Computed values

| formula | space group | theory | result |
|---|---|---|---|
| Rh2Ge3 | C2/m | r2SCAN | interband ε2 (3 eV) 15; interband ε2 (5 eV) 13 |
| C14 Mo₂Co₃Si | - | r2SCAN | interband ε2 (0.5 eV) 93; interband ε2 (0.75 eV) 56; interband ε2 (1 eV) 51; interband ε2 (1.25 eV) 46; interband ε2 (1.5 eV) 40; interband ε2 (2 eV) 35 |
| Zr₃Ni₂PdZn₃ | P-62m, #189 | r2SCAN | interband ε2 (3 eV) 17; interband ε2 (5 eV) 7.9 |
| Mg4Ag5In | P4/mmm | r2SCAN | interband ε2 (0.5 eV) 87; interband ε2 (0.75 eV) 26; interband ε2 (1 eV) 14; interband ε2 (1.25 eV) 13; interband ε2 (1.5 eV) 17; interband ε2 (2 eV) 21 |